With HISS, we obtain for GaAlNi4Hf4Sb2 (space group I-4) a cell volume per atom of 17.6 Å^3/atom.